Q: What does PBEsol+DMFT give for Y3Mn2In3 (P-62m)?
A: The maximum long-time d-shell magnetic moment in the paramagnetic phase is 3.154 μB and the largest instantaneous d-electron local moment is 3.387 μB.

Q: What does PBEsol+D3(BJ) give for Sr3PSb (Pmmn, No. 59)?
A: The median ħω of optical transitions is 2.933 eV.

Q: What does DFT (PBEsol) give for CaPdP (P63/mmc) (-1% biaxial strain in the (10-10) plane)?
A: The average volume per atom is 19.2 A^3/atom.

Q: What does SevenNet-0 (machine-learned potential) give for W2RuNi2Si4 (P3m1) (remark: doubtful: it relaxed to a cell whose proportions differ from the given one's by over 8%)?
A: The formation enthalpy is -0.16 eV per atom.